Calculated properties

At the r2SCAN meta-GGA level, Y2MgIr4Ge3 (P-4m2) shows an elastic constant (C11) of 211 GPa, an elastic constant (C12) of 134 GPa, an elastic constant (C13) of 129 GPa, an elastic constant (C33) of 213 GPa, an elastic constant (C44) of 42.7 GPa and an elastic constant (C66) of 73.9 GPa.